Calculated properties

crystal, case, method, remark, result
interstitial H near the HfO2/Ge(001) interface, "3.8 Å into the amorphous HfO2 from interface 1, the upper (001) face of Ge against HfO2, bonded to 1 O at charge +1, bonded to 3 Hf at charge -1", HSE, one site in one model; its rebonding leaves an atom further out short of a bond, "net spin moment (charge state 0) 1 μB; length of the H atom's shortest bond, to Hf (charge state 0) 2.127 Å; intrinsic atomic orbital (IAO) charge of the H atom (charge state 0) -0.32 e; largest Hirshfeld spin of one atom, on Ge (charge state 0) 0.41 μB"
"O interstitial at the a-SiO2/a-InGaZnO4 interface, structural model 2", "0.4 Å into the amorphous SiO2 from interface 2, bonded to 2 O at charge +2, bonded to 1 Si + 2 Zn at charge -2", HSE, one site in one model, "net spin moment (charge state +2) 0.00 μB; length of the O atom's shortest bond, to O (charge state +2) 1.407 Å; intrinsic atomic orbital (IAO) charge of the O atom (charge state +2) -0.02 e"
Al_Ga-F complex near the a-HfO2/a-InGaZnO4 interface, 1.0 Å into the amorphous InGaZnO4 from interface 1, HSE, one site in one model; the passivant doesn't stay bonded at the defect, net spin moment (charge state +1) 0.00 μB
C vacancy near the interface of SiO2 on the polar faces of 4H-SiC (model 3), "1.2 Å into the 4H-SiC from interface 1, the Si face, (0001), of 4H-SiC against SiO2, at a site bonded to 4 Si", HSE, one site in one model, "net spin moment (charge state 0) 0.00 μB; shortest distance across the vacancy, Si-Si (charge state 0) 2.62 Å"
"regular Si-Si bond with an added Cl atom near the SiO2/Si0.75Ge0.25(001) interface, Si0.75Ge0.25 strained to Si", 1.6 Å into the Si0.75Ge0.25 from interface 1, HSE, one site in one model; the passivant doesn't stay bonded at the defect; its depth differs with its charge, "net spin moment (charge state -1) 0.00 μB; length of the Cl atom's shortest bond, to Si (charge state -1) 2.275 Å; intrinsic atomic orbital (IAO) charge of the Cl atom (charge state -1) -0.37 e"
interstitial O near the interface of HfO2 on Si(001), "0.6 Å into the Si from interface 2, the lower (001) face of Si against HfO2, bonded to 2 Si at charge 0, bonded to 1 Hf + 1 Si at charge -2", HSE, one site in one model; its rebonding leaves an atom further out short of a bond; the defect moves or rebonds away from this site; its depth differs with its charge, "net spin moment (charge state -1) 1 μB; length of the O atom's shortest bond, to Si (charge state -1) 1.620 Å; intrinsic atomic orbital (IAO) charge of the O atom (charge state -1) -0.87 e; largest Hirshfeld spin of one atom, on Si (charge state -1) 0.52 μB"
"As-vacancy–2F complex near the Al2O3/In0.5Ga0.5As(001) interface, In0.5Ga0.5As cation-terminated", "2.0 Å into the In0.5Ga0.5As from interface 1, the upper cation-terminated (001) face of In0.5Ga0.5As against Al2O3", HSE, one site in one model, "net spin moment (charge state 0) 1 μB; largest Hirshfeld spin of one atom, on In (charge state 0) 0.41 μB"
one P atom on a free-standing hexagonal BN monolayer with one N atom and its three nearest neighbours removed and the 6 atoms at the pore edge replaced by O, where it lands, RPBE-D3(0) on r2SCAN+rVV10 geometries, -, net spin moment 3 μB
interstitial O near the interface of amorphous HfO2 on amorphous In2O3, "0.0 Å into the amorphous HfO2 from interface 1, bonded to 1 Hf + 2 O at charge +2, bonded to 2 Hf + 1 In at charge -2", HSE, one site in one model, "net spin moment (charge state +1) 1 μB; length of the O atom's shortest bond, to O (charge state +1) 1.299 Å; intrinsic atomic orbital (IAO) charge of the O atom (charge state +1) -0.17 e; largest Hirshfeld spin of one atom, on O (charge state +1) 0.49 μB"
Si dangling bond (backed by two Si and one Ge) with added F near the interface of HfO2/SiO2 on Si0.5Ge0.5(001) strained to Si, "0.6 Å into the Si0.5Ge0.5 from interface 4, the lower (001) face of Si0.5Ge0.5 against SiO2", HSE, one site in one model, "net spin moment (charge state 0) 0.00 μB; length of the F atom's shortest bond, to Si (charge state 0) 1.612 Å; intrinsic atomic orbital (IAO) charge of the F atom (charge state 0) -0.53 e"
nitrogen-vacancy–fluorine complex near the interface of SiO2-capped GaN(1-100), 0.5 Å into the GaN from interface 1, HSE, one site in one model, "net spin moment (charge state 0) 0.00 μB; length of the F atom's shortest bond, to Si (charge state 0) 1.673 Å; intrinsic atomic orbital (IAO) charge of the F atom (charge state 0) -0.46 e"
Ga_Hf defect near the interface between amorphous HfO2 and the amorphous InGaZn4O7 beneath it, "1.0 Å into the amorphous HfO2 from interface 1, at a site bonded to 7 O", HSE, one site in one model, "net spin moment (charge state -1) 0.00 μB; length of the Ga atom's shortest bond, to O (charge state -1) 1.850 Å; intrinsic atomic orbital (IAO) charge of the Ga atom (charge state -1) 1.05 e"